First-principles data

NbW4 (C2/m, monoclinic)
functional: DFT-PBE
mean distance d_avg of the 8 nearest atoms from the Nb site: 2.783 Å

HfZr2NbO8 (P2/m, monoclinic)
functional: DFT-PBEsol
mean distance d_avg of the 8 nearest atoms from the Nb site: 2.154 Å